Calculated properties

gaseous Ru(C2H4), name: (ethylene)ruthenium by ωB97M-V//ωB97X-D3(BJ) → Ru 4d character of the orbital vacated on vertical ionization 97 %, root-mean-square (RMS) radius of the orbital from which the electron is removed in vertical ionization 1.1 Å
gaseous RuCp(dmpd), name: (cyclopentadienyl)(2,4-dimethylpentadienyl)ruthenium by ωB97M-V//ωB97X-D3(BJ) → Ru 4d character of the orbital vacated on vertical ionization 79 %, C 2p character of the orbital vacated on vertical ionization 17 %, root-mean-square (RMS) radius of the orbital from which the electron is removed in vertical ionization 1.4 Å
gaseous RuHCl2, name: dichlorohydridoruthenium by ωB97M-V//ωB97X-D3(BJ) → Ru 4d character of the orbital vacated on vertical ionization 99 %, root-mean-square (RMS) radius of the orbital from which the electron is removed in vertical ionization 1.0 Å
gaseous RuHCl, name: chlorohydridoruthenium by ωB97M-V//ωB97X-D3(BJ) (remark: a ground state's spin is unsure) → Ru 4d character of the orbital vacated on vertical ionization 100 %, root-mean-square (RMS) radius of the orbital from which the electron is removed in vertical ionization 1.0 Å